DFT (r2SCAN) gives TaAg3Ca2O6 [C2/m] (for T = 300 K) an ω at 50% κph accumulation of 38 cm⁻¹ and an ω at 90% κph accumulation of 196 cm⁻¹. r2SCAN+U gives MoO5P [Cc] (for T = 300 K) an ω at 50% κph accumulation of 67 cm⁻¹ and an ω at 90% κph accumulation of 186 cm⁻¹. DFT (r2SCAN) gives CrAlZnS4 [Imma] (for T = 600 K) an ω at 50% κph accumulation of 60 cm⁻¹ and an ω at 90% κph accumulation of 163 cm⁻¹. r2SCAN+U gives BaMn2O3 [Immm] (at 600 K) an ω at 50% κph accumulation of 64 cm⁻¹ and an ω at 90% κph accumulation of 281 cm⁻¹. DFT (r2SCAN) predicts that CuPS3 [P4_2/mnm] (for T = 600 K) has an ω at 50% κph accumulation of 37 cm⁻¹ and an ω at 90% κph accumulation of 62 cm⁻¹. r2SCAN+rVV10 predicts that brannerite-type MgV2O6 [C2/m] (at 600 K) has an ω at 50% κph accumulation of 111 cm⁻¹ and an ω at 90% κph accumulation of 725 cm⁻¹. DFT (r2SCAN) gives ZnGeP2 [P-4m2] (at 600 K) an ω at 50% κph accumulation of 65 cm⁻¹ and an ω at 90% κph accumulation of 115 cm⁻¹. r2SCAN+U predicts that Mn2FeF6 [P42/mnm] (at 300 K) has an ω at 50% κph accumulation of 78 cm⁻¹ and an ω at 90% κph accumulation of 187 cm⁻¹. DFT (r2SCAN) predicts that AlGaO3 [Pna2_1] (for T = 300 K) has an ω at 50% κph accumulation of 75 cm⁻¹ and an ω at 90% κph accumulation of 303 cm⁻¹. DFT (r2SCAN) gives BaZrB2O6 [R-3c] (for T = 300 K) an ω at 50% κph accumulation of 67 cm⁻¹ and an ω at 90% κph accumulation of 225 cm⁻¹. r2SCAN+rVV10 predicts that Ba6TeS5 [C2/m] (for T = 300 K) has an ω at 50% κph accumulation of 31 cm⁻¹ and an ω at 90% κph accumulation of 74 cm⁻¹. r2SCAN+rVV10 gives ZnBa2AsN [P2_1/m] (for T = 300 K) an ω at 50% κph accumulation of 40 cm⁻¹ and an ω at 90% κph accumulation of 110 cm⁻¹. DFT (r2SCAN) predicts that ZnCu2SiTe2Se2 [Fmm2] (for T = 600 K) has an ω at 50% κph accumulation of 33 cm⁻¹ and an ω at 90% κph accumulation of 73 cm⁻¹. DFT (r2SCAN) gives YLu7O12 [I2_12_12_1] (for T = 300 K) an ω at 50% κph accumulation of 48 cm⁻¹ and an ω at 90% κph accumulation of 96 cm⁻¹. DFT (r2SCAN) gives GaLaOSe2 [Pca2_1] (for T = 300 K) an ω at 50% κph accumulation of 48 cm⁻¹ and an ω at 90% κph accumulation of 166 cm⁻¹. r2SCAN+rVV10 predicts that ordered Mg0.2Cd0.8S [I-4] (for T = 300 K) has an ω at 50% κph accumulation of 29 cm⁻¹ and an ω at 90% κph accumulation of 48 cm⁻¹.